When ZrIrCuAl(110) surface (No. 216) (4.4 Å thin film) is calculated with MS1, the calculated energy band gap is 0.00 eV.
We ran TM on CaAuAs(112̄0) surface (No. 186) (6.6 Å thin film) and found that its calculated energy band gap is 1.25 eV.
We ran PBEsol+DMFT on Ca₂Fe₂P₂CN (No. 74) and found that its calculated energy band gap is 0.00 eV.
We ran DFT-PBEsol on MoRhP (No. 62) and found that its calculated energy band gap is 0.00 eV.
We ran r2SCAN+SOC on TaNb₆Mo₂(001) surface (No. 12) (9.2 Å thin film) and found that its calculated energy band gap is 0.00 eV.
When the (001) surface of CaMgPd (Pnma) (12.6 Å film) is calculated with DFT-PBEsol, the calculated energy band gap is 0.00 eV.
When Cu3AuLi16 (I4/m) is calculated with HSEsol+SOC, the calculated energy band gap is 0.00 eV.
When a 2D sheet of zirconium(IV) telluride (No. 166) (N = 4 layers) is calculated with HSEsol+SOC, the calculated energy band gap is 0.00 eV.